Computed values

tetragonal ZrAgGa$_{2}$ (space group P4/mmm), +3% isotropic strain within the (001) plane by SOGGA → minimum optical phonon frequency ω$_{min}$ at the Γ point (imaginary modes negative) 98.75 1/cm
monoclinic Y$_{5}$InN$_{6}$ (space group P2/m) by hybrid DFT (HSE06) → volume 14.2 Å^3/atom
tetragonal Ba$_{2}$MnZn$_{2}$As$_{2}$O$_{2}$ (space group I4/mmm), -1% isotropic strain within the (001) plane by DFT-PBEsol → density of states N(E) averaged over approximately E$_{F}$ ± 0.2 eV 0.352 states/eV per atom, spin polarisation of the electronic states near the Fermi level -76.41 %, maximum atom-resolved spin moment 3.717 Bohr magnetons, strain energy per atom 0.882 meV/atom, average in-plane stress (σ$_{xx}$ + σ$_{yy}$)/2 (tensile > 0) -0.817 GPa
rhombohedral Ga$_{3}$AlPAs$_{3}$ (space group R3m) by DFT (r2SCAN) (remark: without LO-TO splitting) → highest-frequency Γ mode without LO–TO splitting 384 1/cm
tetragonal InGaAlBSb$_{4}$ (space group I-4) by DFT (r2SCAN) (remark: doubtful) → electron effective mass 0.24 m0
ScPdSn (space group F-43m) by rev-vdW-DF2 → volume 21.5 Å^3/atom
W5Nb3 (space group Pm) by PBEsol+SOC (remark: doubtful: it includes the strain energy of another functional's geometry) → heat of formation 0.15 eV per atom
cubic BaSrAlTaO$_{6}$ (space group F-43m) by DFT-PBEsol → Voigt–Reuss–Hill shear modulus 110.5 GPa, VRH Young's modulus 275.1 GPa, frequency of the highest optical mode at Γ in the computed cell 817.5 1/cm, ν$_{H}$ 0.245, polycrystalline P-wave velocity 6.728 km/s, transverse sound velocity v$_{t}$ of the polycrystalline aggregate 3.911 km/s